DFT results

Q: What does SCAN give for ZnCuPt in I4mm?
A: The formation energy is -0.33 eV per atom.

Q: What does r2SCAN meta-GGA give for Zr₃Mg in I4/mmm (under biaxial strain of +0.75% in the (001) plane)?
A: The a is 4.471 Å, the c-axis lattice parameter is 9.083 Å, the theoretical density is 5.450 g cm⁻³, the mean nearest-neighbour distance is 3.162 Å, the minimum first-shell coordination distance d_min of Mg is 3.162 Å and the distance from Mg to its farthest first-shell neighbor is 3.187 Å.

Q: What does PET-OMat-S (machine-learned potential) give for Ni₃Ca₂ in P-3m1?
A: The average volume per atom is 22.2 Å³/atom.

Q: What does GGA-PBEsol give for Tl₃CuAs₂Se₂ in P-4m2 (remark: doubtful)?
A: The c-axis phonon thermal conductivity κ_ph at T = 300 K is 2.645 W/m-K.

Task: estimate the HSE06 hybrid DFT result for SnAl₃Co₄ in P4/mmm.
Answer: lowest zone-center optical phonon frequency (negative if imaginary) 77.80 cm⁻¹

Task: estimate the GGA-PBEsol result for AgCu₃Mg₄Sb₄ in P-43m.
Answer: average volume per atom 20.3 Å³/atom

Task: estimate the B3PW91 result for CdCaAsH in P6₃mc.
Answer: computed smallest valence-to-conduction band gap at the same k-point 2.335 eV

Task: estimate the PET-OMAD-S (machine-learned potential) result for ZnHgCd₂Se₄ in Amm2.
Answer: bulk modulus K 53 GPa